First-principles data

With CCSD(T)//ωB97X-D3(BJ), we obtain for gaseous TaCl4(SMe) (name: tetrachloro(methanethiolato)tantalum) (remark: not checked against measurements) a vertical ionization energy of 9.84 eV, an adiabatic ionization energy of 8.86 eV, a vertical electron affinity of 2.16 eV, an adiabatic electron affinity of 2.48 eV and an anion vertical detachment energy of 2.68 eV.
With ωB97M-V/SMD//B3LYP-D4, we obtain for the fifth transition state in the aqueous cleavage of the Si-N bond of Si(NH2)2(OH)-NH2 (a cluster model of silicon nitride) by HF with H3PO4 (3 further explicit waters, etchant at 1 mol/L, its parts already together, associative path; at this point: 2 H transfers) a Si-N Wiberg bond order (bond to the leaving group) of 0.47, an intrinsic atomic orbital charge on the central Si of 1.82 e and an intrinsic atomic orbital charge on the leaving N of -0.77 e.
With HSE06 on r²SCAN+rVV10 geometries, we obtain for the 2H polytype of MoTe$_{2}$ (P63/mmc) with fluorine replacing 6.25% of the tellurium (1.6×10²¹ dopant atoms per cm³) (bulk, neutral dopants in a periodic supercell, pristine r2SCAN+rVV10 lattice constants, 3m site symmetry, SOC neglected) (remark: not checked against measurements; another form is close in energy, and other methods may prefer it) a computed mean energy of the minority-spin impurity band in the gap (above the valence band edge) of 1.17 eV, a computed bottom of the minority-spin impurity band in the gap (above the valence band edge) of 0.80 eV, a computed top of the minority-spin impurity band in the gap (above the valence band edge) of 1.92 eV, a filling of the minority-spin impurity band in the gap of 0.0 %, a share on F of the minority-spin impurity band in the gap of 1 % and a share on F's neighbors of the minority-spin impurity band in the gap of 51 %.
With HSE06 (partly with r²SCAN force constants) + T-matrix, we obtain for a Br$_\text{O}$ center in beta-Ga$_{2}$O$_{3}$ (space group No. 12) (O site, CN = 3, incl. 2 Ga_oct, q = +1) (remark: not checked against measurements; the defect's scattering is probably a little low; a charged defect's resonance can depend on the cell's size) a lowest resonant phonon-scattering frequency (sharp or broad, from the scattering phase shifts) of 2.6 THz.
Calculations on the ligand transfer F* + HCl → Cl* + HF, which hands Cl to a top Sc atom (originally bonded to 6 F) on hexacoordinate site on the (100) face of ScF$_{3}$ (cell area 1.62 nm²) with ωB97M-V//r²SCAN+rVV10 (remark: r2SCAN+rVV10 missed its lab check on barriers; a barrierless path may exist; a higher saddle may lie on the way; a lower path may exist; a more strongly bound state lies off this path) yield an overall barrier (largest rise from any state to a later one, desorption included) of 1.21 eV.
With RPBE//rev-vdW-DF2, we obtain for cyclo[CH(SiCl$_{2}$)CHCHCHCH]* → Cp(ads) + SiCl$_{2}$* on the Si/Ti-terminated (0001) surface of Ti$_{5}$Si$_{3}$ (remark: not checked against measurements; the program warned about an electronic state) a reaction energy (each species adsorbed separately) of -1.30 eV.
With r²SCAN+rVV10, we obtain for the ligand transfer F* + SiCl2(CH3)2 → Cl* + SiFCl(CH3)2, which hands Cl to the added Zn atom (originally bonded to 5 F) on ZnF$_{2}$(110) plus one ZnF$_{2}$ unit (cell area 1.65 nm²) (remark: this method missed its lab check on barriers; the product has a lower form) an overall barrier (largest rise from any state to a later one, desorption included) of 1.34 eV.
Calculations on a self-supporting film (orientation (11$\bar{2}$0), thickness 1.13 nm) of MoP (space group No. 187) (thickness: 7 atomic layers, top-side adsorbate: ordered N at 5.6 atoms/nm², temperature: 300 K, transport direction: [0001]) with RPBE on rescaled r²SCAN geometries (remark: not checked against measurements; functionals differ widely on its moments) yield a ballistic conductance per width of 6.62 G₀/nm, a ballistic conductance per cross-sectional area of 0.450 ×10¹⁵ S/m², a ratio to the bulk's ballistic conductance per area of 0.611 and a ratio to the bulk's conductivity (at the same constant relaxation time) of 0.229.
With RPBE//rev-vdW-DF2, we obtain for the reaction HCOOH* → HCOO* + H* on Ir(211) precovered with 1.6 (MeCp) per nm² (1.82 nm² cell) (remark: any barrier to entering the layer is left out) an energy of the transition state relative to the gas-phase reactant of -0.15 eV.
With rev-vdW-DF2 on r²SCAN+rVV10 geometries, we obtain for the reaction Si-Si + H2 → Si-H + H-Si of one molecule with one Si-Si bond in silicon-rich hydrogenated amorphous silicon nitride (SiN:H) with 13% H (modelled as Si52N56H16) (at the bond with the lowest transition state found) (remark: barely checked against measurements; the glass is a bond-switching model; probably about 0.2 eV too low, to judge by coupled cluster on molecules) an activation barrier (from the molecule's lowest state beside the bond) of 1.58 eV.
With RPBE on rescaled r²SCAN geometries, we obtain for a free-standing 0.64 nm thick (11-20) film of Al3Ir (space group P63/mmc) (3 atomic layers, 300 K, current along [1-100]) (remark: not checked against measurements) a ballistic conductance per width (Fermi level shifted by -0.2 eV) of 4.14 G₀/nm, a ballistic conductance per width (Fermi level shifted by -0.1 eV) of 4.56 G₀/nm, a ballistic conductance per width (Fermi level shifted by +0.1 eV) of 4.11 G₀/nm and a ballistic conductance per width (Fermi level shifted by +0.2 eV) of 3.87 G₀/nm.
With r²SCAN on HSE06 geometries, we obtain for Na on Mg's site next to a vacancy of O in MgO (space group Fm-3m) (charge 0, spin 1/2, about C4v symmetry, nucleus: O with 6 Mg at 2.09 to 2.11 Å, 6.33 Å from the atom with the most spin, mean of 4 alike) (remark: in a test radical the isotropic part was over 25% off the all-electron value) an isotropic ¹⁷O hyperfine coupling a of -1.33 MHz and an axial ¹⁷O hyperfine coupling b (A∥ = a + 2b) of -0.14 MHz.